Simulation summary

At the PBEsol on HSE06 geometries level, interstitial H (charge -1; 3.7 Å into the amorphous HfO2 from the SiO2/HfO2 interface nearest the channel's lower face; nearest its centre are H at 0.0 Å, Hf at 2.0 Å and Hf at 2.1 Å) in a stack of HfO2/SiO2/Si(110) (remark: atoms' shifts narrowly missed their lab check; one small model of the interface; includes a wider rearrangement of the stack) shows a defect-induced O 1s XPS binding energy shift in the initial-state approximation for the one atom of the higher-valued of 2 types located 2.7 Å from the center of the defect of -0.04 eV, an initial-state O 1s BE with the defect minus that without it, for one atom 2.9 Å from the defect center of 0.04 eV, an initial-state Hf 4f BE with the defect minus that without it, for one atom 3.0 Å from the defect center of -0.25 eV, an initial-state Hf 4f BE with the defect minus that without it, for one atom 3.1 Å from the defect center of -0.06 eV, an initial-state O 1s BE with the defect minus that without it, for one atom 3.2 Å from the defect center of -0.44 eV and an initial-state O 1s BE with the defect minus that without it, for one atom 3.3 Å from the defect center of -0.17 eV. According to PBEsol on HSE06 geometries, an O vacancy (charge 0; 0.1 Å into the amorphous Al2O3 from the interface; nearest its centre are In at 1.7 Å, Al at 1.9 Å and O at 2.0 Å) in a stack of amorphous Al2O3 on bixbyite In2O3(001) (remark: atoms' shifts narrowly missed their lab check; one small model of the interface; includes a wider rearrangement of the stack) has an initial-state O 1s BE with the defect minus that without it, for one atom 3.3 Å from the defect center of -0.32 eV, an initial-state O 1s BE with the defect minus that without it, for one atom 3.4 Å from the defect center of 0.15 eV, an initial-state In 3d BE with the defect minus that without it, for one atom 3.5 Å from the defect center of 0.23 eV, an initial-state Al 2p BE with the defect minus that without it, for one atom 3.6 Å from the defect center of 0.12 eV and an initial-state Al 2p BE with the defect minus that without it, for one atom 3.7 Å from the defect center of 0.33 eV. According to PBEsol on HSE06 geometries, an O dangling bond (backed by one Ge) (charge -1; 5.1 Å into the amorphous GeO2 from the interface; nearest its centre are O at 0.0 Å, Ge at 1.7 Å and O at 2.9 Å) in a stack of GeO2/Ge(001) interface (remark: atoms' shifts narrowly missed their lab check; one small model of the interface) has an initial-state O 1s BE with the defect minus that without it, for one atom 0.0 Å from the defect center of -2.99 eV, an initial-state Ge 2p BE with the defect minus that without it, for one atom 1.7 Å from the defect center of -1.75 eV, a mean defect-induced chemical shift of the oxygen 1s binding energy (initial state, 3 atoms, lower-valued of 2 environments at 2.9 Å from the defect centre) of -1.04 eV, a defect-induced O 1s XPS binding energy shift in the initial-state approximation for the one atom of the higher-valued of 2 types located 2.9 Å from the center of the defect of -0.49 eV, an initial-state O 1s BE with the defect minus that without it, for one atom 3.0 Å from the defect center of -0.51 eV and an initial-state Ge 2p BE with the defect minus that without it, for one atom 3.4 Å from the defect center of -0.43 eV. According to PBEsol on HSE06 geometries, an O vacancy (charge +2; 5.5 Å into the amorphous HfO2 from the interface; nearest its centre are O at 1.3 Å, Hf at 2.1 Å and Hf at 2.2 Å) in a stack of amorphous HfO2 on an amorphous In3GaZn2O8 substrate (remark: atoms' shifts narrowly missed their lab check; one small model of the interface; includes a wider rearrangement of the stack; atoms move off their sites) has a change in O 1s binding energy on introducing the defect (initial-state model, single atom, lower in value of 2 kinds of site 2.8 Å from the defect centre) of 0.20 eV, a defect-induced O 1s XPS binding energy shift in the initial-state approximation for the one atom of the higher-valued of 2 types located 2.8 Å from the center of the defect of 0.31 eV, an initial-state O 1s BE with the defect minus that without it, for one atom 2.9 Å from the defect center of 0.31 eV, an initial-state O 1s BE with the defect minus that without it, for one atom 3.0 Å from the defect center of 0.19 eV, an initial-state Hf 4f BE with the defect minus that without it, for one atom 3.2 Å from the defect center of 0.66 eV and an initial-state O 1s BE with the defect minus that without it, for one atom 3.2 Å from the defect center of 0.12 eV.